| Formula | Space group | Method | Result |
|---|---|---|---|
| trigonal RbKZrBr6 | P-31c | r2SCAN+rVV10 | nearest neighbours (Zr–Br) 2.64 Å; nearest neighbours (K–Br) 3.25 Å; nearest neighbours (Rb–Br) 3.38 Å |
| monoclinic Ta8Nb2Au | C2/m | r²SCAN | nearest neighbours (Ta–Ta) 2.82 Å; nearest neighbours (Ta–Nb) 2.84 Å; nearest neighbours (Ta–Au) 2.89 Å |
| monoclinic K2Cu3P4O12F4 | P2_1/c | r²SCAN | nearest neighbours (P–O) 1.51 Å; nearest neighbours (P–F) 1.57 Å; nearest neighbours (Cu–O) 1.91 Å; nearest neighbours (K–O) 2.70 Å |
| orthorhombic Sc2ZrCo | Pnma | r²SCAN | nearest neighbours (Zr–Co) 2.41 Å; nearest neighbours (Sc–Co) 2.57 Å |
| triclinic C15H11IO4 | P-1 | r2SCAN+rVV10 | nearest neighbours (C–H) 1.08 Å; nearest neighbours (C–O) 1.21 Å; nearest neighbours (C–C) 1.37 Å; nearest neighbours (C–I) 2.10 Å |
| monoclinic MnNbCl6 | C2/c | r2SCAN+U+rVV10 | nearest neighbours (Nb–Cl) 2.39 Å; nearest neighbours (Mn–Cl) 2.48 Å |
| monoclinic La4B4ICl4 | C2/m | r2SCAN+rVV10 | nearest neighbours (B–B) 1.59 Å; nearest neighbours (La–B) 2.66 Å; nearest neighbours (La–Cl) 2.93 Å; nearest neighbours (La–I) 3.49 Å |
| tetragonal PmTb4N5 | I4/m | r²SCAN | nearest neighbours (Tb–N) 2.44 Å; nearest neighbours (Pm–N) 2.48 Å |
| rhombohedral Sr2O(CN2) | R-3m | r²SCAN | nearest neighbours (C–N) 1.23 Å; nearest neighbours (Sr–N) 2.58 Å; nearest neighbours (Sr–O) 2.64 Å |
| MgAuAs | P63mc | r²SCAN | nearest neighbours (Au–As) 2.59 Å; nearest neighbours (Mg–As) 2.61 Å |
| monoclinic Sr2CaPuO6 | P2_1/c | r²SCAN | nearest neighbours (Pu–O) 2.05 Å; nearest neighbours (Ca–O) 2.32 Å; nearest neighbours (Sr–O) 2.49 Å |
| trigonal PbSmInBr6 | P-31c | r2SCAN+rVV10 | nearest neighbours (Sm–Br) 2.86 Å; nearest neighbours (Pb–Br) 3.02 Å; nearest neighbours (In–Br) 3.24 Å |
| triclinic ordered Rb3.5Na0.5BeO3 | P-1 | r²SCAN | nearest neighbours (Be–O) 1.57 Å; nearest neighbours (Na–O) 2.32 Å; nearest neighbours (Rb–O) 2.69 Å |
| Fe4Ni7Zn | P-1 | r²SCAN | nearest neighbours (Fe–Ni) 2.41 Å; nearest neighbours (Ni–Ni) 2.46 Å; nearest neighbours (Ni–Zn) 2.50 Å |
| hexagonal Sc2RhAs2 | P6_3/mmc | r²SCAN | nearest neighbours (Rh–As) 2.43 Å; nearest neighbours (Sc–As) 2.79 Å |
| monoclinic BaSnGeO5 | C2/c | r²SCAN | nearest neighbours (Ge–O) 1.77 Å; nearest neighbours (Sn–O) 1.97 Å; nearest neighbours (Ba–O) 2.58 Å |
| tetragonal Bi2ScO4F | P4/mmm | r²SCAN | nearest neighbours (Bi–O) 2.19 Å; nearest neighbours (Sc–O) 2.25 Å; nearest neighbours (Bi–F) 3.15 Å |
| trigonal AgNb2Se4 | P3m1 | r2SCAN+rVV10 | nearest neighbours (Ag–Se) 2.51 Å; nearest neighbours (Nb–Se) 2.59 Å |
| URh2Si2 | I4/mmm | r²SCAN | nearest neighbours (Si–Si) 2.40 Å; nearest neighbours (Rh–Si) 2.41 Å; nearest neighbours (U–Si) 3.11 Å |
| triclinic C13H12ClNO | P-1 | r2SCAN+rVV10 | nearest neighbours (H–O) 1.01 Å; nearest neighbours (H–N) 1.02 Å; nearest neighbours (C–H) 1.08 Å; nearest neighbours (C–O) 1.36 Å; nearest neighbours (C–C) 1.38 Å; nearest neighbours (C–Cl) 1.74 Å |
| hexagonal Sc6CoAl2 | P-62m | r²SCAN | nearest neighbours (Sc–Co) 2.61 Å; nearest neighbours (Sc–Al) 2.99 Å |
| trigonal Sc2Ni12Si7 | P-3 | r²SCAN | nearest neighbours (Ni–Si) 2.26 Å; nearest neighbours (Sc–Si) 2.80 Å |
| hexagonal Ce2RhSi3 | P6/mmm | r²SCAN | nearest neighbours (Si–Si) 2.36 Å; nearest neighbours (Rh–Si) 2.38 Å; nearest neighbours (Ce–Si) 3.16 Å; nearest neighbours (Ce–Rh) 3.17 Å |
| tetragonal YZnIn6 | P4/mmm | r²SCAN | nearest neighbours (Zn–In) 3.11 Å; nearest neighbours (In–In) 3.15 Å; nearest neighbours (Y–In) 3.30 Å |